Ir2PtCuAl8 in P422, neutral Ir vacancy (next to 8 Al and 2 Pt), 24-atom cell by PBEsol -> density of states within about 0.4 eV of the Fermi level 0.408 states/eV per atom
tantalum molybdenum nitride (Ta5MoN6) in No. 174 by TM -> density of states within about 0.4 eV of the Fermi level 0.301 states/eV per atom
La6Ge3I5 in P-1, neutral La vacancy (next to 4 Ge and 2 I), 28-atom cell by HSE06 -> density of states within about 0.4 eV of the Fermi level 0.246 states/eV per atom
Sc-Pt-Pd-In compound ScPtPdIn in No. 216, point defect Cd(In), 1 of 8 replaced by HSEsol -> density of states within about 0.4 eV of the Fermi level 0.378 states/eV per atom
SrRh4P3 in P4/mmm, neutral Rh vacancy, 32-atom cell by vdW-DF2 -> density of states within about 0.4 eV of the Fermi level 0.441 states/eV per atom
CaLa2Ag6 in P6/mmm by r2SCAN+SOC -> density of states within about 0.4 eV of the Fermi level 0.644 states/eV per atom
Ti-Ta-Pd compound Ti9TaPd17 in No. 107 by HSE06 -> density of states within about 0.4 eV of the Fermi level 0.494 states/eV per atom
Mg13Ag2 in P-1 by PBEsol+D3(BJ) -> density of states within about 0.4 eV of the Fermi level 0.362 states/eV per atom
Be12Au in I4/mmm by r2SCAN+D3(BJ) -> density of states within about 0.4 eV of the Fermi level 0.220 states/eV per atom
PdNi7Ge2Si6 in Pm, neutral Ni vacancy (next to 4 Ni and 6 Si), 32-atom cell by HSE06 -> density of states within about 0.4 eV of the Fermi level 0.236 states/eV per atom
niobium tin sulfide (Nb3SnS6) in No. 182, point defect S(Sn)^0, 40-site supercell by LDA -> density of states within about 0.4 eV of the Fermi level 0.446 states/eV per atom
TaWV2C4 in P2/m by OFR2 -> density of states within about 0.4 eV of the Fermi level 0.505 states/eV per atom
Zr-Ti-Al compound Zr2Ti2Al3 in No. 65 by r2SCAN -> density of states within about 0.4 eV of the Fermi level 0.618 states/eV per atom
Ca-Pt-Ag compound CaPt4Ag in No. 216, point defect H(i)^0, 24-site supercell by PBEsol -> density of states within about 0.4 eV of the Fermi level 0.536 states/eV per atom
Zr2WTiTe8 in P-1, Ta substituting for Zr, 1 in 6 by OFR2 -> density of states within about 0.4 eV of the Fermi level 0.508 states/eV per atom
trivanadium tetrasulfide in No. 176, point defect W(V), 1 of 12 replaced by PBEsol -> density of states within about 0.4 eV of the Fermi level 0.516 states/eV per atom
Ta-Nb-Mn-Ru compound TaNbMnRu3 in No. 139 by AM05 -> density of states within about 0.4 eV of the Fermi level 0.716 states/eV per atom, spin polarisation near the Fermi level 14.11 %, largest spin moment on one atom 3.525 μB
yttrium silver selenide (Y5AgSe4) in No. 12 by v2-sregTM -> density of states within about 0.4 eV of the Fermi level 0.494 states/eV per atom
Zr-Nb-Al compound ZrNb2Al in No. 123 by HSE06 -> density of states within about 0.4 eV of the Fermi level 0.735 states/eV per atom
platinum nickel silicide (PtNi3Si2) in No. 99, point defect Al(Si) (next to 5 Ni and 4 Pt), 1 of 8 replaced by HISS -> density of states within about 0.4 eV of the Fermi level 0.089 states/eV per atom
Hf6NiTe2 in P31m, neutral Hf vacancy (11-fold site), 27-atom cell by HSE06 -> density of states within about 0.4 eV of the Fermi level 0.477 states/eV per atom
AsCNbTa in No. 187, point defect Si(As) (next to 6 Nb), 1 of 8 replaced by r2SCAN -> density of states within about 0.4 eV of the Fermi level 0.310 states/eV per atom
Mo-Cr compound MoCr7 in No. 166, chromium-site vanadium (site 3 of 3), 1 of 28 replaced by LDA -> density of states within about 0.4 eV of the Fermi level 0.813 states/eV per atom
Mg-La-Co-Al compound MgLaCoAl2 in No. 123, point defect Cu(Co), 1 of 8 replaced by BEEF-vdW -> density of states within about 0.4 eV of the Fermi level 0.470 states/eV per atom